Simulation summary

crystal, symmetry, system, functional, remark, result
"F/Si(100)-(2×1) (1 ML, one F per dimer atom)", -, "surface Si atom (bonded to 3 Si, and to C of the adsorbate; 1.5 Å below the adsorbate-free surface's top heavy atom) beside reacted InMe3 (split into C2H6FIn (with F from the slab, with no bond to the surface) and CH3 (on Si)), adsorbate coverage of 0.85 per nm²", r2SCAN+rVV10, other products may be lower, minimum Si–Si bond length 2.35 Å; longest Si-Si bond distance 2.40 Å; d(Si–C_ads) 1.88 Å
polar Pca2₁ phase of ZrO₂ with 6.25 cat.% Sc and compensating vacancies on 1.56% of O sites, -, "(001) thin film, in-plane biaxial strain -1%, one Zr₃₀Sc₂O₆₃ quasirandom supercell, homogeneous ferroelectric switching along the polar/spacer layer-exchange path", r2SCAN+rVV10, this method missed its lab check; real films switch at far lower fields, "intrinsic coercive field from the maximum slope of the switching path, forward 8.3 MV/cm; backward intrinsic coercive field (maximum-slope estimate from the switching path) 7.1 MV/cm"
reaction Ru(cymene)* → Ru(cyclo[C(C(CH3)2)CHCHC(CH3)CHCH])* + H* on Ru(0001), -, cymene: p-cymene, r2SCAN+rVV10//rev-vdW-DF2, the same calculation in rev-vdW-DF2 missed its lab check, energy barrier for the surface reaction from the adsorbed initial state 0.93 eV
amorphous InGaZnO4 of low density (5.24 g/cm³), -, "O atom (bonded to 1 In, 1 Ga and 1 Zn; 2.85 Å from the defect) at interstitial H (charge +1; as a hydroxyl; nearest metals Zn at 2.6 Å, In at 2.6 Å, In at 2.7 Å, Zn at 2.9 Å and Zn at 3.1 Å)", LAK on r2SCAN geometries, such values missed their lab check; a learned potential made the glass, nuclear quadrupole coupling constant C_Q of ¹⁷O 4.54 MHz
MgO, Fm-3m, interstitial F, G₀W₀@r2SCAN + r2SCAN relaxation energies, a lower state may be missing; the guest may have taken a host atom's site; the host's gap may be too narrow; the carriers probably lie mostly on the host's atoms; a doubtful quasiparticle; not converged with the cell's size; not checked against measurements, trap level Et − Ev (+/-) 3.54 eV
bare Al(111), -, "surface Al atom (bonded to 9 Al, and to O of the adsorbate; 0.3 Å above the adsorbate-free surface's top heavy atom) beside intact adsorbed EtOH, coverage 0.91 per nm²", r2SCAN+rVV10, -, minimum Al–Al bond length 2.82 Å; longest Al-Al bond distance 3.02 Å; d(Al–O_ads) 2.02 Å
amorphous In-Zn oxide (In:Zn = 1:3), -, "In atom (neighbours O at 2.12, 2.13, 2.21, 2.24 and 2.25 Å; nearest metal Zn at 2.90 Å; 4.15 Å from the defect) at an O vacancy (charge +1; the missing O was bonded to 1 In and 3 Zn; nearest metals Zn at 1.8 Å, Zn at 2.0 Å, Zn at 2.4 Å, In at 2.6 Å and Zn at 3.1 Å)", r2SCAN, not checked against measurements; a learned potential made the glass; it may ionize in a larger cell; this method's Ga and In couplings were 30 to 70% too small in two measured radicals; the isotropic part lacks core polarization; this form is never the stable one in HSE06, A_iso(¹¹⁵In) 91.0 MHz; A_min(¹¹⁵In) (hyperfine principal value of smallest magnitude) 89.8 MHz; principal ¹¹⁵In hyperfine coupling constant of intermediate magnitude 89.9 MHz; largest-magnitude principal value of the ¹¹⁵In hyperfine tensor 93.1 MHz
body-centered cubic Mo, -, "molybdenum-vacancy-assisted migration of molybdenum-site silver, path: the lowest for long-range travel", r2SCAN, -, activation energy for migration 1.45 eV
oxygen interstitial (O_i) in a-In-Ga-Zn-O with In:Ga:Zn = 1:1:2, -, "Fermi energy at EC, chemical potential set by ½O₂", DD-PBE0, "a learned potential made the glass; not checked against measurements, and a related check on crystals missed", formation energy spread (1σ) over sites at charge 0 0.20 eV; formation energy spread (1σ) over sites at charge -2 0.44 eV
V_O–SH complex near the a-SiO₂/a-InGaZnO₄ interface (model 2), -, "1.2 Å deep in a-InGaZnO₄, measured from interface 1", HISS, one site in one model; the passivant doesn't stay bonded at the defect; includes a wider rearrangement of the stack; not checked against measurements, "EB vs. free SH radical, positive if bound, constant charge +1 5.02 eV; energy released on capture of a gas-phase SH radical (EF = E_VBM + Eg in amorphous InGaZnO₄) 4.13 eV"
Ni(CH₂CHCH₂)(ad) + H(ad) → Ni(ad) + CH₃CHCH₂(ad) on Ni/Si-terminated NiSi(111), -, -, rev-vdW-DF2, "this method missed its lab check; the saddle is only one stage's, and another may be higher; DFT didn't follow the whole path", energy barrier measured from the isolated adsorbed reactants 1.32 eV
wurtzite AlN, -, "Ge_{N}, charge 0, spin 1/2, about C1 symmetry, nucleus: N with 4 Al at 1.88 to 1.91 Å, 3.14 Å from the atom with the most spin, mean of 2 alike", r2SCAN on HSE06 geometries, in a test radical the isotropic part was over 25% off the all-electron value, isotropic part of the nitrogen-14 hyperfine tensor 15.1 MHz; b(¹⁴N) in A∥ = a + 2b 3.84 MHz
gas-phase reaction AuMe3(PMe3) + H2O → AuMe2(OH)(PMe3) + CH4, -, -, r2SCAN-D4//PBE0-D3(BJ), not checked against measurements, reaction enthalpy at 298 K -41.4 kJ mol⁻¹
V_O defect in the vicinity of the polar-face 4H-SiC/nitrided SiO₂ interface, -, "in a-SiO₂ at a distance of 5.4 Å from interface 2, where the 4H-SiC (0001̄) C face meets nitrided SiO₂, at a position bonded to 2 Si", HSE06, one site in one model; this method missed its lab check, "isotropic 29Si hyperfine splitting constant of the atom bearing the most spin density, in the +1 charge state -1126.3 MHz"
Al(100) substrate with a pseudomorphic Nb coating, -, -, RPBE, the same calculation in r2SCAN+rVV10 missed its lab check on wetting, "formation energy per atom of monolayer 1 relative to the unstrained bulk metal (negative = wetting) 0.47 eV; film growth energy per atom for monolayer 2, referenced to the relaxed bulk metal 0.08 eV; film growth energy per atom for monolayer 3, referenced to the relaxed bulk metal 0.13 eV; Δγ = (EML/sub − E_sub − N E_bulk)/A 0.92 J m-2; binding energy per atom of the first monolayer relative to free atoms (positive = bound) 5.91 eV; overlayer-to-subsurface energy difference per atom, E_sub − E_surf, for the first ML capped by one substrate layer -0.83 eV"
"lone W ad-atom directly on RuAl(110), with no layer in between", -, -, RPBE, the same calculation in r2SCAN+rVV10 missed its lab check on metal adatoms, "Ead, free-atom reference (negative for exothermic adsorption) -5.703 eV"
reaction GaH(NH₂)₂(g) + e⁻ → GaH(NH₂)⁺(g) + NH₂⁻(g) + e⁻, -, -, ωB97M-V//ωB97X-D3(BJ), not checked against measurements, thermochemical threshold at 0 K 9.95 eV
Cu, Fm3̄m, "freestanding 0.21 nm thick membrane with (111) surface orientation, made, 1-atomic-layer slab", PBEsol on rescaled r2SCAN geometries, -, density of states at the Fermi level 0.272 states/(eV atom)
α-Si₃N₄, -, "Au_{Si}, Wyckoff position 6c, coordinated by 4 N at an average distance of 1.74 Å, most favourable growth conditions, Δμ_Au = 0 eV and Δμ_Si = -1.6 eV relative to the elemental phases", r2SCAN with HSE06 band edges, an unsure finite-size correction; not checked against measurements, "E_f(q = -3, EF = E_VBM) 17.22 eV"
Rh2Si, Pnma, Cl on Si's site, PBEsol, not checked against measurements, "defect formation energy relative to the lowest-energy Cl site at the Rh-rich limit where a native defect becomes spontaneous 0.00 eV; defect formation energy relative to the lowest-energy Cl site at the Si-rich limit where a native defect becomes spontaneous 1.95 eV; formation energy relative to the most stable Cl site, at the midpoint of the chemical potential range 0.00 eV"
"freestanding (111)-oriented Hf₀.₅Zr₀.₅O₂ thin film 4 cation layers thick, cut from the ferroelectric orthorhombic Pca2_1 phase", -, "polarization along the c axis, alternating Hf/Zr layers, per 45 Å² surface cell: 4 adsorbed H₂O per side, 1 H⁺ moved from the positive to the negative side", r2SCAN+rVV10, not checked against measurements; some molecules are loosely bound and turn easily; sensitive to the arrangement of H, "vacuum level step across the film (positive-polarization side minus negative-polarization side) 0.61 eV; ionisation potential shift relative to the clean slab (measured from the bulk valence band maximum, averaged over the two faces) -1.68 eV"
amorphous In-Ga-Zn oxide (In:Ga:Zn = 5:1:3), -, "Ga atom (bonded to 4 O at 1.85 to 1.91 Å), defect-free, quenched sample 2", r2SCAN, such values missed their lab check; a learned potential made the glass, ⁷¹Ga C_Q -12.0 MHz; ηQ 0.47
bare Ir(111) slab, -, "C atom (in C2H6In; bonded to 3 H and In; one of 2 alike) of the adsorbed product of the step InMe3 → InMe2* + Me*, adsorbate coverage of 0.98 per nm²", RPBE ΔSCF on r2SCAN+rVV10 geometries, not checked against measurements; the product may have lower forms, "C 1s core-level shift relative to C bonded to 3 H and In in gas-phase InMe3, with the work function of the adsorbate-free surface added -1.26 eV"
amorphous SiO₂ slab with 4.1 Si-bound CH₃ groups per nm² of surface, -, "etch step (*O)2Si(CH3)2 + H2O(g) → (*O)Si(CH3)2(OH) + *OH (H2O breaking the Si-O back bond), cleavage of the 1.64 Å bond of the Si initially coordinated by O at 1.64 and 1.65 Å and C at 1.84 and 1.85 Å, cell area 1.45 nm²", HSE06-D3(BJ)//r2SCAN+rVV10 with a ωB97M-V cluster correction, not checked against measurements; one patch of a glass that a learned potential made; one site of one small amorphous model, ΔE_ads prior to reaction (< 0 when bound) -0.40 eV
otherwise clean Ge(111)-2x2 adatom structure, -, "reaction H* + H* → H2(g) (recombinative desorption) at an adatom and the nearest rest atom (Ge-H and Ge-H), 1.66 nm² supercell", HSE06-D3(BJ)//r2SCAN+rVV10, not checked against measurements; other bonds change too, ΔE_rxn (separated products) 0.66 eV; surface reaction energy excluding product desorption 0.60 eV; E_des (product) 0.06 eV
gaseous ZrCl3(NH2), -, name: amidotrichlorozirconium, binary-encounter-Bethe (BEB) theory on Hartree-Fock orbitals with an ωB97M-V threshold, not checked against measurements; Hartree-Fock's electronic state may differ from DFT's, electron collisional ionisation rate coefficient in a Maxwellian plasma with kT_e = 2 eV 2.2e-16 m³/s; electron collisional ionisation rate coefficient in a Maxwellian plasma with kT_e = 3 eV 2.3e-15 m³/s; electron collisional ionisation rate coefficient in a Maxwellian plasma with kT_e = 5 eV 1.8e-14 m³/s; electron collisional ionisation rate coefficient in a Maxwellian plasma with kT_e = 10 eV 1e-13 m³/s
first intermediate in HCl-induced Mo–O bond rupture in water for a MoO₂(OH)–OMoO₂OH cluster representing MoO₃, -, "3 further explicit waters, etchant at 1 mol/L, its parts already together, a path on which the metal first binds the new group; at this point: with the bond whole and a new group other than water on the metal", B3LYP-D4/C-PCM, -, distance between the central Mo and the leaving O 1.944 Å; d(Mo–Cl) of the new bond 2.400 Å; ∠(new ligand–central atom–leaving group) 155 °
surface reaction Ti(HN(CH₃)₂)(NH₂)(ads) → Ti(NH₂)(ads) + HN(CH₃)₂(ads) on TiN(100) with mixed N/Ti termination, -, -, r2SCAN+rVV10//rev-vdW-DF2, this method puts whole depositions too far uphill, ΔEr (each adsorbed species calculated separately) 0.22 eV
CH₃C(CH)NCH* → CH₂C(CH)NCH* + H* on the Si-terminated CoSi₂(111) surface, -, -, optB88-vdW//rev-vdW-DF2, not checked against measurements, ΔEr (each adsorbed species calculated separately) 0.45 eV
clean m-HfO₂(1̄11), -, "N atom (in C2H6N; bonded to 2 C, and to Hf of the surface) of reacted SiMe2(NMe2)2 (split into C4H12NSi (on Hf and O) and C2H6N (on Hf)), adsorbate coverage of 0.76 per nm²", PBEsol ΔSCF on r2SCAN+rVV10 geometries, not checked against measurements; other products may be lower, nitrogen 1s core-level shift (CLS) vs. the N atom with 2 C and one Si as nearest neighbours in the free SiMe2(NMe2)2 molecule -1.24 eV
W(110) (clean surface), -, "reaction MoO2Cl2 → MoO2Cl* + Cl* at a full inhibitor layer of butanethiol (bound by BuSH → C4H9* + S* + ½ H2; 2.7 per nm²), surface cell area 1.48 nm², p = 10 Pa", transition-state theory on r2SCAN+rVV10, "not checked against measurements; from a constrained structure, not a true saddle; the adsorbed precursor is ionized, so this holds only at about one per cell; the inhibitors move aside, over an unknown barrier; the top may be a constrained point on the way into the layer; with estimated vibrations", "base-10 logarithm of the per-site net rate in s⁻¹ at 250 °C, assuming no competing reactions -0.3; base-10 logarithm of the per-site net rate in s⁻¹ at 400 °C, assuming no competing reactions -0.4; base-10 logarithm of the per-site net rate in s⁻¹ at 550 °C, assuming no competing reactions -0.7"
CHNH₂* fragmentation step giving NH₂* + CH* on an IrAl(110) slab with an Al/Ir mixed termination, -, -, optB88-vdW//rev-vdW-DF2, the same calculation in rev-vdW-DF2 missed its lab check, energy barrier for the surface reaction from the adsorbed initial state 1.07 eV